Calculated properties

r2SCAN + T-matrix run on monoclinic HfO2 (space group P21/c), P on Hf's site, charge +1, P relaxed off the site (remark: not checked against measurements; the defect's scattering is probably a little low; a charged defect's resonance can depend on the cell's size; the host's anharmonic force constants fit less well than usual) finished: minimum resonant phonon-scattering frequency, sharp or broad, from the phase shifts δ(ω) = 2.2 THz
PBEsol (partly with r2SCAN force constants) + T-matrix run on 3C-SiC, Pb-on-C substitution, neutral (remark: not checked against measurements) finished: minimum resonant phonon-scattering frequency, sharp or broad, from the phase shifts δ(ω) = 2.8 THz
HSE06 (partly with r2SCAN force constants) + T-matrix run on zinc-blende InP (space group F-43m), N-on-P substitution, neutral (remark: not checked against measurements) finished: minimum resonant phonon-scattering frequency, sharp or broad, from the phase shifts δ(ω) = 3.0 THz
r2SCAN + T-matrix run on diamond-cubic Ge (space group Fd-3m), interstitial Li, charge +1 (remark: not checked against measurements) finished: minimum resonant phonon-scattering frequency, sharp or broad, from the phase shifts δ(ω) = 3.7 THz
HSE06 (partly with r2SCAN force constants) + T-matrix run on Ga1 In1 O4 Zn1 (space group R3m), H-on-O substitution, ordered model, (1 Ga + 3 Zn)-coordinated O site, charge +1 (remark: not checked against measurements; the defect's scattering is probably a little low; a charged defect's resonance can depend on the cell's size; the real, disordered material conducts heat much less well) finished: minimum resonant phonon-scattering frequency, sharp or broad, from the phase shifts δ(ω) = 2.6 THz
r2SCAN + T-matrix run on corundum-type Ga2O3, Zn interstitial defect, charge +2 (remark: not checked against measurements; the defect's scattering is probably a little low; a charged defect's resonance can depend on the cell's size) finished: minimum resonant phonon-scattering frequency, sharp or broad, from the phase shifts δ(ω) = 3.0 THz
HSE06 (partly with r2SCAN force constants) + T-matrix run on α-Al2O3, Li interstitial defect, charge +1 (remark: not checked against measurements; the defect's scattering is probably a little low; a charged defect's resonance can depend on the cell's size) finished: minimum resonant phonon-scattering frequency, sharp or broad, from the phase shifts δ(ω) = 11 THz
HSE06 (partly with r2SCAN force constants) + T-matrix run on cubic BAs (space group F-43m), Hf-on-B substitution, charge +1, Hf relaxed off the site (remark: not checked against measurements; from a small supercell, whose images affect the defect strongly) finished: minimum resonant phonon-scattering frequency, sharp or broad, from the phase shifts δ(ω) = 2.3 THz
PBEsol (partly with r2SCAN force constants) + T-matrix run on wurtzite BeO, P-on-Be substitution, charge +1 (remark: not checked against measurements; the defect's scattering is probably a little low; a charged defect's resonance can depend on the cell's size; from a small supercell, whose images affect the defect strongly; rough, as an atom is too loosely held to be harmonic) finished: minimum resonant phonon-scattering frequency, sharp or broad, from the phase shifts δ(ω) = 2.0 THz
HSE06 (partly with r2SCAN force constants) + T-matrix run on diamond (C), substitutional vanadium dopant, charge -1, 2 unpaired electrons (remark: not checked against measurements; leaves out scattering by the defect's spin or reorientation; from a small supercell, whose images affect the defect strongly) finished: minimum resonant phonon-scattering frequency, sharp or broad, from the phase shifts δ(ω) = 6.9 THz
HSE06 (partly with r2SCAN force constants) + T-matrix run on cubic AlAs, Ta-on-Al substitution, neutral, 2 unpaired electrons (remark: not checked against measurements; leaves out scattering by the defect's spin or reorientation) finished: minimum resonant phonon-scattering frequency, sharp or broad, from the phase shifts δ(ω) = 1.8 THz
r2SCAN + T-matrix run on diamond cubic Si (space group Fd-3m), C interstitial defect, charge +1, 1 unpaired electron (remark: not checked against measurements; leaves out scattering by the defect's spin or reorientation) finished: minimum resonant phonon-scattering frequency, sharp or broad, from the phase shifts δ(ω) = 2.7 THz
r2SCAN + T-matrix run on cubic InAs (space group F-43m), Mg interstitial defect, charge +2 (remark: not checked against measurements; the defect's scattering is probably a little low; a charged defect's resonance can depend on the cell's size; the host's gap nearly or wholly closes in this functional) finished: minimum resonant phonon-scattering frequency, sharp or broad, from the phase shifts δ(ω) = 2.3 THz
r2SCAN + T-matrix run on monoclinic ZrO2 (space group P21/c), Sb on Zr's site, charge +1 (remark: not checked against measurements; the defect's scattering is probably a little low; a charged defect's resonance can depend on the cell's size; the host's anharmonic force constants fit less well than usual) finished: minimum resonant phonon-scattering frequency, sharp or broad, from the phase shifts δ(ω) = 2.3 THz
r2SCAN + T-matrix run on wurtzite GaN (space group P63mc), Br on N's site, charge +2 (remark: not checked against measurements; the defect's scattering is probably a little low; a charged defect's resonance can depend on the cell's size) finished: minimum resonant phonon-scattering frequency, sharp or broad, from the phase shifts δ(ω) = 2.8 THz